Computed values

We ran r2SCAN with HSE06 band edges on Ca on Tm's site in LiCaTmF6 [P42nm] (remark: further charges may be stable; 4f levels left out) and found that its trap level Et − Ev (0/−) is 2.97 eV and its trap depth Ec − Et (0/−) is 6.28 eV. When Si on N's site next to interstitial O in beta-Si3N4 [P63/m] is calculated with PBE0 (remark: Si_N–O_i(+1) can rearrange into a lower defect; the host may rearrange around Si_N–O_i(+1); Si_N–O_i can rearrange into a lower defect), the trap level Et − Ev (+/−) is 2.67 eV. We ran r2SCAN with HSE06 band edges on a Li-for-Cd substitution (Li_Cd) in Rb2Cd(SeO3)2 [R-3m] (remark: further charges may be stable) and found that its trap level Et − Ev (0/−) is 1.16 eV and its trap depth Ec − Et (0/−) is 4.28 eV. When an Al-for-Hf substitution (Al_Hf) in Hf2TiS6 [C2/m] is calculated with hybrid DFT (HSE06), the trap level Et − Ev (+/−) is 0.29 eV and the trap depth Ec − Et (+/−) is 1.02 eV. When Se on Hg's site in defect chalcopyrite HgAl2Se4 [I-4] is calculated with r2SCAN with HSE06 band edges, the trap level Et − Ev (2+/+) is 0.32 eV, the trap depth Ec − Et (2+/+) is 2.09 eV, the trap level Et − Ev (+/0) is 0.83 eV, the trap depth Ec − Et (+/0) is 1.58 eV, the trap level Et − Ev (0/2−) is 1.87 eV and the trap depth Ec − Et (0/2−) is 0.54 eV. We ran PBE0 on Ga on Zr's site next to Ti on Zr's site in monoclinic ZrO2 [P21/c] and found that its trap level Et − Ev (0/−) is 1.22 eV, its trap level Et − Ev (−/2−) is 4.33 eV and its trap level Et − Ev (2−/3−) is 5.57 eV. When a Zn-on-Ba antisite (Zn_Ba) in BaZn2Si2O7 [Cmcm] is calculated with r2SCAN with HSE06 band edges, the trap level Et − Ev (+/0) is 1.04 eV, the trap depth Ec − Et (+/0) is 4.23 eV, the trap level Et − Ev (0/−) is 4.62 eV, the trap depth Ec − Et (0/−) is 0.64 eV, the trap level Et − Ev (−/2−) is 4.74 eV and the trap depth Ec − Et (−/2−) is 0.53 eV. When interstitial O (O_i) in Ba4Nb2TeO12 [R3m] is calculated with hybrid DFT (HSE06), the trap level Et − Ev (3+/+) is 0.68 eV, the trap depth Ec − Et (3+/+) is 3.75 eV, the trap level Et − Ev (+/0) is 1.08 eV, the trap depth Ec − Et (+/0) is 3.35 eV, the trap level Et − Ev (0/2−) is 2.47 eV and the trap depth Ec − Et (0/2−) is 1.96 eV.